We ran r2SCAN with HSE06 band edges on a VP4/ZnSe (001) Schottky contact (remark: this method failed its lab check) and found that its barrier height ΦBn is 1.54 eV and its barrier height ΦBp is 0.75 eV.
When a CrB2/AlN (000-1) Schottky contact is calculated with r2SCAN with HSE06 band edges (remark: this method failed its lab check), the barrier height ΦBn is 2.66 eV and the barrier height ΦBp is 2.95 eV.
We ran r2SCAN+rVV10 with HSE06 band edges on SrCaGe (001) with a Ti2AlC (0001) overlayer (remark: this method failed a lab check: a barrier's change between two metals on one substrate) and found that its barrier height ΦBn is 0.40 eV and its barrier height ΦBp is 0.45 eV.
We ran r2SCAN with HSE06 band edges on a CaBi2/GaN (10-10) Schottky contact (remark: this method failed its lab check) and found that its barrier height ΦBn is 0.72 eV and its barrier height ΦBp is 2.43 eV.
When amorphous La0.5Ta0.5O1.71N0.19 on InAs is calculated with r2SCAN with hybrid band edges (remark: a learned potential made the glass; this method failed its lab check), the barrier height for electrons going from the semiconductor to the insulator is 3.13 eV and the barrier height for holes going from the semiconductor to the insulator is 1.565 eV.
We ran r2SCAN+rVV10 with HSE06 band edges on cubic GeTe (100) with an YPd3 (100) overlayer (remark: this method failed a lab check: a barrier's change between two metals on one substrate) and found that its barrier height ΦBn is 0.49 eV and its barrier height ΦBp is -0.21 eV.
When a HfGe2/AlGaAs2 (001) Schottky contact is calculated with r2SCAN with HSE06 band edges (remark: this method failed a lab check: a barrier's change between two contacts on one III–V crystal; this method failed a lab check: a barrier's change between two nitrides or other such compounds on Si or Ge), the barrier height ΦBn is 0.99 eV and the barrier height ΦBp is 0.75 eV.
When Ba4Sb2O (001) with a VNi3 (001) overlayer is calculated with r2SCAN+rVV10 with HSE06 band edges (remark: this method failed a lab check: a barrier's change between two metals on one substrate), the barrier height ΦBn is -0.08 eV and the barrier height ΦBp is 1.04 eV.